* tetragonal (P42/nmc) ZrO2 with Al on 6.25% of the cation sites and compensating vacancies on 1.56% of the O sites, with the dopants filling adjacent cation planes in turn, normal to the polar phase's b axis, stress-free, Zr30Al2O63 cell: r2SCAN+rVV10 average bond length l$_{av}$ of O 2.121 Å